Formula, Space group, Method, Result
cubic ScZrCoNi, F-43m, GGA-PBE, largest atomic moment 0.51 μB; magnetisation 0.05 T; size of the spin polarisation at Fermi level 3 %; lead of parallel spins over the best other order 6 meV per magnetic atom
hexagonal KNi2AlO6, P63/mcm, r2SCAN+rVV10, shear modulus 37 GPa; Young's modulus 96 GPa